Simulation summary

When CdAsO2Cl (P21/m) (on the lattice of CdSbO2Cl) is calculated with r²SCAN (remark: without LO-TO splitting), the maximum zone-center phonon frequency (no LO-TO splitting) is 639 cm^-1.

When Ir6RuTi (P4/mmm) is calculated with MACE-MPA-0 (machine-learned potential) (remark: without LO-TO splitting), the maximum zone-center phonon frequency (no LO-TO splitting) is 196 cm^-1.

We ran GGA-PBEsol on TiSc2SiC (P4/mmm) (on the lattice of Sc2TiGaC) (remark: without LO-TO splitting) and found that its maximum zone-center phonon frequency (no LO-TO splitting) is 617 cm^-1.

When ZnSn2SSe2 (P3m1) is calculated with PET-MAD-S 1.6 (machine-learned potential) (remark: without LO-TO splitting), the maximum zone-center phonon frequency (no LO-TO splitting) is 310 cm^-1.

When GaInPSb (P21/m) is calculated with HSE (remark: without LO-TO splitting), the maximum zone-center phonon frequency (no LO-TO splitting) is 334 cm^-1.

We ran MACE-MPA-0 (machine-learned potential) on Ta2HfSi3C6 (P3m1) (remark: without LO-TO splitting) and found that its maximum zone-center phonon frequency (no LO-TO splitting) is 684 cm^-1.

We ran LDA on CsCl-type InPd (+2% biaxial strain in the (111) plane, other dimensions held) (remark: without LO-TO splitting) and found that its maximum zone-center phonon frequency (no LO-TO splitting) is 146 cm^-1.

We ran r²SCAN on Mg2SSe (I-42d) (-2% biaxial strain in the (001) plane) (remark: without LO-TO splitting) and found that its maximum zone-center phonon frequency (no LO-TO splitting) is 350 cm^-1.